1. orthorhombic Cu2OF2 (Ibam): r2SCAN+U heat of formation -1.25 eV per atom
2. monoclinic Li2TiSe3 (C2/m): r2SCAN meta-GGA d_NN(Ti–Se) 2.56 Å, d_NN(Li–Se) 2.64 Å
3. orthorhombic BaNi2P3 (Cmcm): r2SCAN meta-GGA shear modulus 33.1 GPa, E-modulus 84.0 GPa, Poisson's ratio 0.27, mass density 4.96 g/cc, incompressibility K 54.6 GPa, Ranganathan–Ostoja-Starzewski anisotropy index 1.7
4. orthorhombic Ta5Ru3 (Cmmm): r2SCAN meta-GGA Re ε_r at 633 nm wavelength 3.7, imaginary permittivity ε″ at 633 nm 40
5. C16H11NO2 (P-1): r2SCAN+rVV10 shifted to the HSE06 gap refractive index n for 589 nm light polarised at 38° to the c axis 1.62, RI at 589 nm (vibration direction 40° from a) 2.12, refractive index at 589 nm in a direction 49° from the b axis 2.23
6. trigonal CaY3Pt8 (P3m1): r2SCAN meta-GGA interband ε_2 at 0.5 eV 69, interband ε_2 at 0.75 eV 63, interband ε_2 at 1 eV 40, interband ε_2 at 1.25 eV 35, interband ε_2 at 1.5 eV 27, interband ε_2 at 2 eV 19
7. cubic CaScCo4 (F-43m): r2SCAN meta-GGA mean Bader effective charge Q_B of Ca 1.20 e, mean Bader effective charge Q_B of Sc 1.45 e, mean Bader effective charge Q_B of Co -0.66 e
8. CH2ClHgN5 (P21/c): r2SCAN+rVV10 effective electron mass along a* 0.35 m_0, c-axis electron effective mass 0.94 m_0, effective mass of electrons along the crystallographic b axis 1.4 m_0
9. tetragonal In2PoS4 (I4/m): r2SCAN+rVV10 m_h (∥ ab) 1.9 m_0, hole mass parallel to the c-axis 2.0 m_0
10. hexagonal V2GeN (P63/mmc): r2SCAN meta-GGA compression modulus 160 GPa
11. monoclinic Ba3ScAs3 (P21/c): r2SCAN+rVV10 shifted to the HSE06 gap calculated blueshift of the absorption onset from the bandgap 0.03 eV, direct absorption onset at α = 10 μm⁻¹ 2.09 eV, absorption coefficient at 589 nm from direct transitions 11 per μm, ideal solar cell efficiency for a 0.5 μm thick absorber with direct absorption only 22.9 %
12. tetragonal Y4AgZn3 (P4/mmm): r2SCAN meta-GGA unscreened plasma energy of the conduction electrons 3.67 eV, lowest unscreened intraband plasma energy over electric-field directions 3.34 eV, ħω of the lowest plasmon 12.20 eV, plasmonic quality factor −ε_1/ε_2 at 633 nm 0.04, solar absorptance of an opaque sample 46 %, VLT (10 nm film) 32 %
13. tetragonal C16H20Fe4MoN4O20 (I-42m): r2SCAN+rVV10 net spin moment 0.00 Bohr magnetons per atom
14. rhombohedral Mg2Pd4InSn (R-3m): r2SCAN meta-GGA (remark: metallic, and in good metals electrons carry most of the heat) Pugh's ratio B/G 3.09, longitudinal wave speed c_L 4.48 km/s, transverse speed of sound 2.13 km/s, average acoustic velocity 2.40 km/s, Debye temperature T_D 279 K, minimal lattice thermal conductivity (k_min) 0.75 W/(m K)
15. monoclinic MgIr2Zn (C2/m): r2SCAN meta-GGA Ir 5d partial density of states at the Fermi level per eV per Ir atom 0.51, Zn 3d partial density of states at the Fermi level per eV per Zn atom 0.010
16. tetragonal Pd2Cu3Ag (P4/mmm): r2SCAN meta-GGA C11 168 GPa, C12 152 GPa, C13 143 GPa, C33 181 GPa, C44 93.4 GPa, C66 99.0 GPa
17. rhombohedral ScTaN2 (R3m): r2SCAN meta-GGA number of electrons in occupied 3d states per Sc atom 1.5, centroid of the occupied Sc 3d PDOS (E_F = 0) -4.89 eV, number of electrons in occupied 5d states per Ta atom 3.3, centroid of the occupied Ta 5d PDOS (E_F = 0) -4.30 eV, number of electrons in occupied 2p states per N atom 4.2, centroid of the occupied N 2p PDOS (E_F = 0) -5.52 eV
18. hexagonal PbO (P63mc): r2SCAN+rVV10 number of electrons in occupied 6s states per Pb atom 1.7, band center ε_6s − E_VBM of occupied Pb states -6.27 eV, number of electrons in occupied 6p states per Pb atom 1.2, band center ε_6p − E_VBM of occupied Pb states -2.80 eV, number of electrons in occupied 2p states per O atom 4.9, band center ε_2p − E_VBM of occupied O states -2.58 eV
19. tetragonal MgPd15Bi4 (P4/mmm): r2SCAN meta-GGA interband ε_2 at 3 eV 12, interband ε_2 at 5 eV 6.9
20. trigonal NiNF (P-3m1): r2SCAN+rVV10 closest N–N contact distance 1.25 Å, d_NN(Ni–N) 1.99 Å, d_NN(Ni–F) 2.02 Å
21. orthorhombic La2PdSn6 (Amm2): r2SCAN meta-GGA V_zz(Pd) -3.27 ×10²¹ V/m², asymmetry parameter of the electric field gradient at Pd 0.15, magnitude of e²qQ/h at the Pd site 52.2 MHz, Pd NQR frequency ν_NQR (highest line) 15.6 MHz
22. rhombohedral LaPdPtAl (R3m): r2SCAN meta-GGA interband ε_2 at 3 eV 12, interband ε_2 at 5 eV 6.6
23. tetragonal K3PdCl5 (P4/mbm): r2SCAN + SOC r²SCAN bandgap including SOC 1.92 eV
24. tetragonal Sr2CaPd4Sn3 (P-4m2): r2SCAN meta-GGA unscreened plasma energy of the conduction electrons 3.67 eV, lowest unscreened intraband plasma energy over electric-field directions 2.71 eV, ħω of the lowest plasmon 11.76 eV, plasmonic quality factor −ε_1/ε_2 at 633 nm 0.70, solar absorptance of an opaque sample 41 %, VLT (10 nm film) 50 %